Computed values

At the DFT (r2SCAN) level, the (100) ZrGa₃ surface (I4/mmm, #139) shows an E_surf of 1.42 J/m2.

According to DFT (r2SCAN), the (001) surface of ScOs5Al7 (I4mm) has an E_surf of 1.50 J/m2.

According to DFT (r2SCAN), the (100) surface of Co10GeB3 (Fm-3m) has an E_surf of 2.40 J/m2.

According to DFT (r2SCAN), the (111) AgScBr₄ surface (Cmmm, #65) has an E_surf of 0.17 J/m2.

According to DFT (r2SCAN), the (310) ScHf₉N₁₂ surface (P2/m, #10) has an E_surf of 1.49 J/m2.

According to DFT (r2SCAN), the (111) PbY₈Ta₃O₂₁ surface (C2, #5) (remark: may be polar) has an E_surf of 1.22 J/m2.

At the DFT (r2SCAN) level, the (100) Ca₁₈Mg₅PtO₂₄ surface (P-1, #2) shows an E_surf of 1.20 J/m2.

At the r²SCAN+rVV10 level, the (131) KSc₃O₅ surface (Cmcm, #63) shows an E_surf of 1.22 J/m2.

At the DFT (r2SCAN) level, the (111) facet of hafnium zirconate (HfZrO₄) (Pc, #7) shows an E_surf of 1.39 J/m2.

At the DFT (r2SCAN) level, the (111) Ba₂Ag₂O₅ surface (Pbam, #55) shows an E_surf of 0.87 J/m2.

At the r²SCAN+rVV10 level, the (112) surface of cristobalite-like GeSe2 (I-42d) shows an E_surf of 0.50 J/m2.

According to DFT (r2SCAN), the (111) full-Heusler Ru₂TaAl surface has an E_surf of 3.50 J/m2.

At the DFT (r2SCAN) level, the (20-1) Zn₂Be₃Te₅ surface (P2₁, #4) shows an E_surf of 0.34 J/m2.

According to DFT (r2SCAN), the (001) TiB₄ surface (C2/m, #12) has an E_surf of 2.15 J/m2.

At the DFT (r2SCAN) level, the (001) surface of TiFeCo (Imma) shows an E_surf of 2.64 J/m2.

According to DFT (r2SCAN), the (211) TbCu₄Ag surface (F-43m, #216) has an E_surf of 1.56 J/m2.

According to DFT (r2SCAN), the (210) facet of silicon mononitride (SiN) (Pbca, #61) has an E_surf of 2.21 J/m2.

At the DFT (r2SCAN) level, the (110) Ag₂HgGeS₄ surface (I-42m, #121) shows an E_surf of 0.38 J/m2.

At the DFT (r2SCAN) level, the (118) surface of HfNi3 (I4/mmm) (no spin) shows an E_surf of 2.42 J/m2.

At the DFT (r2SCAN) level, the (331) Ru₂TaSi surface (Fm-3m, #225) shows an E_surf of 1.78 J/m2.

According to DFT (r2SCAN), the (110) Ca₃B₂N₄ surface (I2₁3, #199) (remark: may be polar) has an E_surf of 1.04 J/m2.

According to DFT (PBEsol), the (110) ZrRuBeSi surface (F-43m, #216) has an E_surf of 1.62 J/m2.

According to r²SCAN+rVV10, the (111) SrLa₂Cu₂ZnTe₃Se₃ surface (Cm, #8) has an E_surf of 0.58 J/m2.

According to r²SCAN+rVV10, the (110) OsSbAs surface (Pmn2₁, #31) has an E_surf of 1.58 J/m2.